amorphous Si3N4 with 4.3 NH2 and 4.3 NH per nm², MoO2Br2 adsorbed on a full inhibitor layer of acetylacetone (enol) (bound by Hacac + NH2* → C5H7O2* + NH3; 3.4 per nm²), less one molecule per cell,, 1.16 nm² cell by optB88-vdW//r2SCAN+rVV10 (remark: not checked against measurements; one patch of a glass that a learned potential made; the slab has a lower form) -> energy change on adsorption of the intact molecule (negative if bound) -1.05 eV
bare Mo(110) surface, 1,3-dimethylimidazol-2-ylidene adsorbed, 1.12 nm² cell by rev-vdW-DF2//r2SCAN+rVV10 (remark: this method missed its lab check on desorption) -> energy change on adsorption of the intact molecule (negative if bound) -3.39 eV
pristine (100) surface of TiN, bis(cyclopentadienyl)dihydridomolybdenum adsorbed on a full inhibitor layer of acetic acid (bound by AcOH → C2H3O2* + ½ H2; 5.6 per nm²), 1.78 nm² cell by optB88-vdW//r2SCAN+rVV10 (remark: not checked against measurements) -> energy change on adsorption of the intact molecule (negative if bound) -0.64 eV
bare W(110) surface, trichloro(cyclopentadienyl)hafnium adsorbed on a full inhibitor layer of butanethiol (bound by BuSH → C4H9* + S* + ½ H2; 2.7 per nm²), less one molecule per cell,, 1.48 nm² cell by optB88-vdW//r2SCAN+rVV10 (remark: not checked against measurements) -> energy change on adsorption of the intact molecule (negative if bound) -1.65 eV
bare Pt(111) surface, tricarbonyl(2,3-dimethylbutadiene)ruthenium adsorbed, 1.07 nm² cell by rev-vdW-DF2//r2SCAN+rVV10 (remark: this method missed its lab check on desorption; its electronic state is in doubt; the adsorbed molecule has a nearly broken bond) -> energy change on adsorption of the intact molecule (negative if bound) -2.44 eV
a-SiO2 (4.1 OH/nm²), bis(ethylcyclopentadienyl)ruthenium adsorbed on a full inhibitor layer of bis(dimethylamino)dimethylsilane (bound by SiMe2(NMe2)2 + H* → SiC4H12N* + C2H7N; 2.1 per nm²), 1.45 nm² cell by r2SCAN+rVV10 (remark: not checked against measurements; one patch of a glass that a learned potential made; the slab has a lower form) -> energy change on adsorption of the intact molecule (negative if bound) -0.79 eV
a-HfO2 (6.7 OH/nm²), (cyclopentadienyl)tris(dimethylamido)hafnium adsorbed on a full inhibitor layer of CF3COOH (bound by CF3COOH + OH* → C2O2F3* + H2O; 4.2 per nm²), 1.19 nm² cell by HSE06-D3(BJ)//r2SCAN+rVV10 (remark: not checked against measurements; one patch of a glass that a learned potential made) -> energy change on adsorption of the intact molecule (negative if bound) -0.60 eV
amorphous Al2O3 with 7.2 OH per nm², tetrakis(dimethylamido)hafnium adsorbed on a full inhibitor layer of aniline (bound by aniline + OH* → C6H6N* + H2O; 4.5 per nm²), less one molecule per cell,, 1.11 nm² cell by HSE06-D3(BJ)//r2SCAN+rVV10 (remark: not checked against measurements; one patch of a glass that a learned potential made; the slab has a lower form) -> energy change on adsorption of the intact molecule (negative if bound) -0.84 eV
bare Ru(0001) surface, bis(ethylcyclopentadienyl)ruthenium adsorbed on a full inhibitor layer of 3-hexyne (bound by hexyne → C6H9* + ½ H2; 3.2 per nm²), 1.57 nm² cell by optB88-vdW//r2SCAN+rVV10 (remark: not checked against measurements) -> energy change on adsorption of the intact molecule (negative if bound) -0.92 eV
hydroxylated monoclinic ZrO2(-111), with 4.5 bridging OH per nm², HfCl4 adsorbed on a full inhibitor layer of butylphosphonic acid (bound by BuPO3H2 + OH* → PC4H10O3* + H2O; 4.5 per nm²), less one molecule per cell,, 1.33 nm² cell by rev-vdW-DF2//r2SCAN+rVV10 (remark: not checked against measurements; a better pose may have been missed; includes a rearrangement of the surface; the reference layer relaxed to a lower form) -> energy change on adsorption of the intact molecule (negative if bound) -0.42 eV
bare cubic TaN(100), distorted, MoF6 adsorbed, 1.54 nm² cell by RPBE//r2SCAN+rVV10 (remark: not checked against measurements; a structure isn't fully relaxed; its electronic state is in doubt; the ideal slab's distortion is peculiar to this cell) -> energy change on adsorption of the intact molecule (negative if bound) -3.20 eV